First-principles data

DFT-r2SCAN predicts that Cu₁₁Co [C2/m] (+4.5% biaxial strain in the (010) plane) has a longest Co bond length in the first coordination shell of 2.649 Å and an out-of-plane strain normal to (010) of -3.041 %.
DFT-PBEsol gives HgSr₂Ge [P4/mmm] (P4/mmm order with 33% unlike pairs) (remark: doubtful) a reflectance at 589 nm of 59.73 %, a real refractive index (589 nm) of 2.021, an absorption index k at 589 nm of 3.309 and an absorption index k at 193 nm of 1.373.
DFT-HSE06 gives calcium orthostannate [I4/mmm] a calculated min. direct gap of 5.056 eV and a harmonic mean of the directional hole effective masses of 1.261 mₑ. Experimentally, Ca2SnO4 (Pbam) has a band gap of 5.05 eV.
DFT-PBEsol gives Mg3ZnGa2P2N8 [P1] a harmonic mean of the directional hole effective masses of 1.296 mₑ.
SevenNet-0 (machine-learned potential) predicts that Bi₂CaGeO₆ [R3] has a lowest zone-centre optic mode frequency (negative when imaginary) of 76.92 1/cm.
DFT-HSE06 gives Ba3Mg3In2Ga [P-62m] (+3% biaxial strain in the (11-20) plane) a volume per atom of 34.0 A^3/atom.
WC gives RhCs₂Br₅ [P4/mmm] (remark: doubtful: it includes the strain energy of another functional's geometry) a formation energy of -1.41 eV per atom.
BEEF-vdW predicts that GaHgSSe [P6₃mc] (on the lattice of InGaSSe) has a density of states within about 0.2 eV of the Fermi energy of 0.754 states/eV per atom.